{"compound": "a-InGaZnO4 cooled at a rate of 3 × 10¹² K/s", "system": "O atom (neighbours Ga at 1.82 Å (which has 4 O), Ga at 1.87 Å (3 O), In at 2.08 Å (5 O); 2.58 Å from the defect) at an O vacancy holding one H (charge -1; as H on metal; the missing O was bonded to 1 In and 2 Ga; nearest metals Ga at 1.6 Å, In at 1.6 Å, Ga at 2.2 Å, In at 3.1 Å and Ga at 3.6 Å)", "method": "HSE06 ΔSCF on r2SCAN geometries", "remark": "not checked against measurements; a learned potential made the glass; metals trap two of the electrons, and in HSE06 such forms are almost never as stable as charge +1; without the cell's charged background, about 0.2 eV higher per unit of positive charge", "O 1s BE shift vs. mean O BE of the defect-free film [eV]": 0.04}
{"compound": "polar orthorhombic ZrO2 containing Ge on 3.12% of cation sites and uncompensated V_O on 1.56% of O sites", "system": "stress-free, one quasi-random Zr31GeO63 cell, uniform polarization reversal with oxygen crossing the cation planes, through Pbcm", "method": "LDA", "remark": "not checked against measurements", "polarization reversal barrier [meV per formula unit]": 125.3, "relative energy of the reversed state (initial state = 0, dopants not redistributed) [meV per formula unit]": -0.1, "P_sp (half the switching charge along c) [μC cm⁻²]": 67.5}
{"compound": "monoclinic ZrO2", "space_group": "P21/c", "system": "Ru on Zr's site, net spin 1 μB at charge -3 and 0 μB at charge -4, in a metastable form at charge -3", "method": "HISS", "remark": "one charge is never the lowest (negative U); this method missed its lab check", "transition level (4-/3-) above E_v [eV]": 5.57, "transition level (4-/3-) below E_c [eV]": 0.56}
{"compound": "one N atom replacing one O atom in amorphous In-Ga oxide (In:Ga atomic ratio 1:1)", "system": "at an O site originally bonded to Ga at 1.89 Å, Ga at 1.92 Å, In at 2.16 Å, Ga at 2.20 Å", "method": "HISS", "remark": "a learned potential made the glass; not checked against measurements, and a related check on crystals missed; one site in one model; includes a lasting rearrangement of the glass", "transition level (-/+) below E_c [eV]": 1.32, "transition level (-/+) above E_v [eV]": 2.47}
{"compound": "AlSb (aluminium antimonide)", "space_group": "F-43m", "system": "slip by 1/2[1-10] on the (111) plane, in the shuffle set, under 2% tensile biaxial strain in the plane", "method": "PBEsol on r2SCAN geometries", "remark": "not checked against measurements", "γ_usf with in-plane atomic positions held fixed and relaxation along the plane normal [mJ/m²]": 868}
{"compound": "perovskite (SrTiO3)_8 containing 2 substitutional Ba at Sr positions", "system": "one quasi-random cell, stress-free, space group Cm", "method": "HSE06 on r2SCAN+rVV10 geometries", "remark": "not checked against measurements", "calculated E_gap [eV]": 3.48}
{"compound": "reaction Si(CF3)F2(g) + e⁻ → Si(CF3)F(g) + F⁻(g)", "method": "r2SCAN-D4//ωB97X-D3(BJ)", "remark": "not checked against measurements", "thermochemical onset at 0 K [eV]": 2.03}
{"compound": "amorphous In-Ga-Zn oxide (In:Ga:Zn = 1:1:2)", "system": "O atom (bonded to 2 In and 2 Ga; 3.94 Å from the defect) at interstitial H (charge -1; as H on metal; nearest metals Ga at 1.6 Å, Ga at 2.4 Å, In at 2.4 Å, Zn at 2.5 Å and Zn at 3.2 Å)", "method": "HSE06 on r2SCAN geometries", "remark": "such values missed their lab check; a learned potential made the glass; usually not the lowest form at this charge", "¹⁷O quadrupole coupling C_Q (eQV_zz/h) [MHz]": 1.63}